S-covered Ir(111) at a coverage of 3.9 S atoms/nm², starting from the clean surface (in-plane supercell area: 0.76 nm2) was studied in r2SCAN+rVV10 (remark: from a provisional projection), where its mean S-Ir ICOHP (added S bonded to 3 Ir, in an fcc hollow) equals -3.40 eV and its mean S-Ir bond order ICOBI (added S bonded to 3 Ir, in an fcc hollow) equals 0.55.